At the PBE level, a Cl(O) center in InGaO3 (space group R-3) (1 in 24) shows a lattice constant a of 5.378 Å, a lattice constant c of 14.55 Å, a mean distance from the doped site to its 4 nearest neighbours of 2.463 Å and a change in volume per atom of 4.137 %.
According to PBE+SOC, Hf2TiNb3N6 (space group P3m1) has a density of states within about 0.4 eV of the Fermi level of 0.323 states/eV per atom.
According to PBE, a neutral B(i) center in τ-Co23B6 (29-atom cell) has a largest shift of a host atom of 0.035 Å.
At the r²SCAN level, a slab cut parallel to the (0001) plane of LiHg3 (about 7 Å thick, with Zn for the outermost Hg) (remark: doubtful) shows a density of states within about 0.2 eV of the Fermi level of 0.434 states/eV per atom.
According to optB86b-vdW, a freestanding sheet of ε-InSe (1 layer) has an ionization potential of 6.16 eV.
At the revPBE level, TiHfZrNbO8 (space group Pmmm) (remark: doubtful: it includes the strain energy of another functional's geometry) shows an energy of mixing from TiHf2NbO8 and TiZr2NbO8 in the Pmmm structure of 0.804 meV/atom.
Measurements on NbS2Cl2 (C2/m) find a band gap of 1.89 eV (single crystal, 298 K, indirect, optical absorption). At the HSE06@PBE level, NbS2Cl2 (space group C2/m) shows a calculated widest gap near the Fermi level of 2.126 eV and a calculated gap between filled and empty levels of 2.126 eV.
According to PBEsol, a neutral V(Li) center in LiFeP (space group P4/nmm) (24-atom cell) has a density of states within about 0.4 eV of the Fermi level of 0.702 states/eV per atom.
According to r²SCAN, a Ga(Ge) center in A15 Nb3Ge (space group Pm-3n) (12.5% Ga) has a density of states within about 0.4 eV of the Fermi level of 1.049 states/eV per atom.
At the PBE level, Ti2NbMoN4 (space group P-3m1) shows a density of states within about 0.4 eV of the Fermi level of 0.590 states/eV per atom.
According to LDA, a Zn(Ga) center in GaBP2 (space group R3m) (1 in 7) has a lattice constant a of 3.456 Å, a lattice constant c of 17.60 Å, a mean distance from the doped site to its 4 nearest neighbours of 2.234 Å and a change in volume per atom of -1.067 %.
According to PBEsol, CdSnSb2 (space group R3m) has a volume of 34.3 Å³/atom.
At the HSE03 level, K5Ca2P3 (space group I4/mmm) shows a calculated band gap of 0.91 eV.
According to PBE, Si substituting for Bi in Cs2AgBiCl6 double perovskite (space group Fm-3m) (1 in 4) has a substitution energy of 1.35 eV.
At the PBE0@PBE level, a GeSi5(010) slab (space group Imm2) (11.6 Å film, hydrogen-capped) shows a calculated band gap of 2.19 eV.
According to PBE, Al substituting for Ru in RuO2 (space group P42/mnm) (1 in 8) has a substitution energy of -4.22 eV.
According to PBE, ordered In0.25Ga0.75Sb (space group R3m) has a lattice constant a of 4.473 Å, a lattice constant c of 43.81 Å, a density of 5.322 g/cm³, a mean distance to the nearest neighbour of 2.709 Å and a shortest distance between two atoms of 2.687 Å.
According to HSE06, ordered In0.25Al0.5Ga0.25As0.75Sb0.25 (space group Cm) (remark: doubtful: it includes the strain energy of another functional's geometry) has an energy of mixing from InGa3As3Sb and InAl3As3Sb in the Cm structure of 4.147 meV/atom.
According to PBE, a tetragonal ZrO2(100) slab (5.4 Å film) has an ionization potential of 4.69 eV.
At the HSE03 level, a neutral Mg(Zn) center (site 5 of 5) in MgZn5O6 (space group P3m1) (36-atom cell) shows a calculated widest gap near the Fermi level of 2.581 eV and a calculated gap between filled and empty levels of 2.581 eV.
Measurements on MoS2 (P63/mmc) find an electron affinity of 4 eV. At the HSE06@PBE level, a freestanding sheet of 3R-MoS2 (1 layer) shows an electron affinity of 3.73 eV.
According to PBEsol, a CoCu2(001) slab (space group I4/mmm) (5.5 Å film) has a work function of 4.84 eV.
According to SevenNet-0 (machine-learned potential), a neutral V(Pb) center in PbZnS2 (space group P63mc) (32-atom cell, from the pure elements) (remark: doubtful: it includes the strain energy of another functional's geometry) has a formation energy of 1.71 eV.
According to PBE, a (110) film of LiSi2N3 (about 9 Å thick (on the ordered crystal's own axes), with Ag for the outermost Li) has a mean distance to the nearest neighbour of 1.776 Å, a height between the outermost atoms of 8.750 Å and a distance from a replaced site to the nearest atom of the rest of the film of 2.260 Å.
According to PBE, a Zn(Tl) center (site 5 of 5) in Li6CdTl5 (space group P3m1) (1 in 15) has a substitution energy of 0.33 eV.
At the PET-OMat-S (machine-learned potential) level, Mn substituting for Nb in NbNi2Al (space group Fm-3m) (1 in 8) shows a substitution energy of 0.46 eV.
According to SCAN, a Sb(Mg) center (next to 1 S and 3 Se) in Mg3SSeTe (space group P3m1) (1 in 12) has a largest spin moment on one atom of 0.261 μB.
According to r²SCAN, an I(Te) center (next to 2 Ag and 4 Sc) in NaAgSc2Te4 (space group P4/mmm) (1 in 16) has a substitution energy of 0.26 eV.
According to PBE+D3(BJ), a freestanding sheet of ordered InTe0.25Se0.5S0.25 (space group Cm) (1 layer) (remark: doubtful) has an electron affinity of 4.18 eV.
According to PBEsol, a neutral V(Bi) center in In2Bi (space group P63/mmc) (36-atom cell) has a density of states within about 0.4 eV of the Fermi level of 0.472 states/eV per atom.
At the PET-OMAD-S (machine-learned potential) level, InGa2PAs2 (space group Cm) shows a volume of 23.5 Å³/atom.
According to r²SCAN, the (100) surface of TiNbGeSi3 (space group C2) (8.4 Å film) has a mean distance to the nearest neighbour of 2.543 Å, a distance between the film's outermost nuclei of 6.903 Å and a shortest distance between two atoms of 2.477 Å.